{"formula": "ordered SrHf0.5Ti0.5O3", "sg": "I4/m, tetragonal", "case": "neutral hafnium vacancy (V_Hf), 40-atom simulation cell", "xc": "PBEsol+U", "net spin moment of the cell [μB]": 3.999, "largest spin moment on one atom [μB]": 0.360}
{"formula": "Hf3Zr2N5", "sg": "R-3m", "case": "neutral Zr vacancy, 30-atom cell, from the pure elements", "xc": "PET-OMat-S (machine-learned potential)", "formation energy [eV]": 2.6}
{"formula": "Bi3SSb3Se3Te5", "case": "2D sheet", "xc": "PET-OMat-S (machine-learned potential)", "formation energy [eV/atom]": -0.3}
{"formula": "corundum-type In2O3", "sg": "R-3c", "case": "(0001) surface, 9.7 Å film", "xc": "PBEsol", "surface energy [J/m2]": 1.2}
{"formula": "AuCuSn2", "sg": "Imm2, orthorhombic", "xc": "PBE", "formation energy [eV/atom]": -0.1}
{"formula": "CaGa2(10-10) surface", "sg": "P63/mmc, hexagonal", "case": "3.8 Å thin film", "xc": "PBEsol", "surface energy [J/m2]": 1.1}
{"formula": "GeSi2", "sg": "Cm, monoclinic", "xc": "PBE", "calculated widest gap near the Fermi level [eV]": 0.315, "calculated gap between filled and empty levels [eV]": 0.315}
{"formula": "AlGa3In2Sb6", "sg": "P31m, trigonal", "xc": "PET-OMAD-S (machine-learned potential)", "volume [Å³/atom]": 31}
{"formula": "Pb10S8TeSe", "sg": "P-1", "xc": "r2SCAN", "remark": "doubtful: it includes the strain energy of another functional's geometry", "energy of mixing from Pb5S4Se and Pb5S4Te in the C2/m structure [meV/atom]": 2.172}
{"formula": "stannite copper cadmium germanium selenide", "sg": "I-42m, tetragonal", "case": "neutral germanium vacancy (V_Ge), 32-atom simulation cell", "xc": "PBE", "remark": "doubtful", "net spin moment of the cell [μB]": 0.490, "largest spin moment on one atom [μB]": 0.025}
{"formula": "sphalerite-type cadmium selenide(110) surface", "case": "6.5 Å thin film", "xc": "SevenNet-0 (machine-learned potential)", "surface energy [J/m2]": 0.3}
{"formula": "Al6Co5Ru", "sg": "P4/mmm, tetragonal", "case": "neutral aluminum-on-cobalt antisite (Al_Co) (site 2 of 3), 24-atom supercell, elemental reference states", "xc": "PBE", "formation energy [eV]": 1.4}
{"formula": "C2MoTa", "sg": "P-6m2, hexagonal", "xc": "MACE-MPA-0 (machine-learned potential)", "remark": "without LO-TO splitting", "highest zone-center phonon [cm-1]": 587}
{"formula": "ordered BiSbSe1.5Te1.5(010) surface", "sg": "Cm, monoclinic", "case": "8.4 Å thin film", "xc": "LDA", "ionization potential [eV]": 5.2}
{"formula": "cadmium tin arsenide (CdSnAs2)", "sg": "R-3m, rhombohedral", "case": "(11-20) surface plane, 4.0 Å thin film", "xc": "PBEsol", "electron affinity [eV]": 3.9, "measured": "CdSnAs2 (I-42d): electron affinity = 4.9 eV"}
{"formula": "ordered Al0.75In1.25O3", "sg": "P1, triclinic", "xc": "PBEsol", "electron effective mass [m_e]": 0.20}